1. α-cristobalite SiO2(101) with 4.9 single silanols per nm², C atom (in a molecule with no bond to the surface; bonded to 2 H, N and C; one of 2 alike) of intact adsorbed tetramethylethylenediamine, coverage 0.61 per nm²: r2SCAN+rVV10 smallest bonded C–H distance 1.09 angstrom, max. C-H bond distance 1.10 angstrom, bond distance R(C–N) 1.47 angstrom, d_C-C 1.53 angstrom, height above the topmost non-hydrogen atom of the adsorbate-free surface 2.4 angstrom
2. bare Ru(0001) surface, C atom (bonded to 3 H and C; one of 4 alike) of intact adsorbed Zr(NEtMe)4, coverage 0.63 per nm²: r2SCAN+rVV10 smallest bonded C–H distance 1.09 angstrom, max. C-H bond distance 1.10 angstrom, d_C-C 1.51 angstrom, height above the topmost non-hydrogen atom of the adsorbate-free surface 3.2 angstrom
3. bare Ta(110), C atom (in CH2O; bonded to 2 H and O, and to 2 Ta of the surface) of the adsorbed product of the step OMe* → H2C=O* + H* (earlier: OMe is adsorbed alone), coverage 0.81 per nm²: r2SCAN+rVV10 (remark: the product may have lower forms) smallest bonded C–H distance 1.09 angstrom, max. C-H bond distance 1.14 angstrom, bond distance R(C–O) 1.48 angstrom, distance from C to the nearest surface Ta atom 2.27 angstrom, longest adsorbate–surface C–Ta bond 2.49 angstrom, height above the topmost non-hydrogen atom of the adsorbate-free surface 1.7 angstrom
4. bare Cu(100) surface, C atom (in C2H5; bonded to 2 H and C, and to 2 Cu of the surface) of the adsorbed product of the step ZnEt2 → ZnEt* + Et*, coverage 0.99 per nm²: r2SCAN+rVV10 (remark: the product may have lower forms) smallest bonded C–H distance 1.10 angstrom, max. C-H bond distance 1.11 angstrom, d_C-C 1.52 angstrom, distance from C to the nearest surface Cu atom 2.11 angstrom, longest adsorbate–surface C–Cu bond 2.14 angstrom, height above the topmost non-hydrogen atom of the adsorbate-free surface 1.8 angstrom
5. a-Si3N4 with 4.3 NH2/nm² and 4.3 NH/nm², C atom (in a molecule with no bond to the surface; bonded to 3 H and O) of intact adsorbed MeOH, coverage 0.86 per nm²: r2SCAN+rVV10 (remark: one small patch, and a learned potential made the glass; the surface is metastable, as it has a lower form) smallest bonded C–H distance 1.09 angstrom, max. C-H bond distance 1.10 angstrom, bond distance R(C–O) 1.42 angstrom, height above the topmost non-hydrogen atom of the adsorbate-free surface 0.7 angstrom
6. bare Co(0001) surface, C atom (bonded to 3 H and C) of intact adsorbed BuSH, coverage 1.19 per nm²: r2SCAN+rVV10 (remark: at best metastable, as a reacted form is lower) smallest bonded C–H distance 1.09 angstrom, max. C-H bond distance 1.10 angstrom, d_C-C 1.52 angstrom, height above the topmost non-hydrogen atom of the adsorbate-free surface 3.9 angstrom
7. Ir(111) surface with a 1/4 ML (2×2) oxygen overlayer in fcc hollow sites, C atom (bonded to 2 H and 2 C) of intact adsorbed CpH, coverage 0.98 per nm²: r2SCAN+rVV10 (remark: a bond of the surface opens) smallest bonded C–H distance 1.09 angstrom, max. C-H bond distance 1.10 angstrom, lower end of the C–C bond-length range 1.52 angstrom, max. C-C bond distance 1.55 angstrom, height above the topmost non-hydrogen atom of the adsorbate-free surface 1.7 angstrom
8. bare, unpassivated (-111) surface of the monoclinic polymorph of HfO2, C atom (in C2H6N; bonded to 3 H and N; one of 2 alike) of the adsorbed product of the step Sn(NMe2)4 → Sn(NMe2)3* + NMe2*, coverage 0.76 per nm²: r2SCAN+rVV10 (remark: the product may have lower forms) smallest bonded C–H distance 1.09 angstrom, max. C-H bond distance 1.10 angstrom, bond distance R(C–N) 1.45 angstrom, height above the topmost non-hydrogen atom of the adsorbate-free surface 2.1 angstrom
9. adsorbate-free In2O3(111) in the bixbyite structure, C atom (bonded to 3 H and N; one of 4 alike) of intact adsorbed SiMe2(NMe2)2, coverage 0.56 per nm²: r2SCAN+rVV10 smallest bonded C–H distance 1.09 angstrom, max. C-H bond distance 1.10 angstrom, bond distance R(C–N) 1.49 angstrom, height above the topmost non-hydrogen atom of the adsorbate-free surface 1.5 angstrom
10. (0001)-oriented wurtzite-phase ZnO, surface-hydroxylated to 5.6 bridging OH groups/nm², C atom (in C2H7GaNO; bonded to 3 H and N; one of 2 alike) of the adsorbed product of the step O-Ga(NMe2)2* + H2O → O-Ga(NMe2)(OH)* + HNMe2 (earlier: Ga(NMe2)3 monomer binds at O-H and loses NMe2 as HNMe2), coverage 0.92 per nm²: r2SCAN+rVV10 (remark: the slab has an unscreened polarization field; the product may have lower forms) smallest bonded C–H distance 1.09 angstrom, max. C-H bond distance 1.10 angstrom, bond distance R(C–N) 1.47 angstrom, height above the topmost non-hydrogen atom of the adsorbate-free surface 1.4 angstrom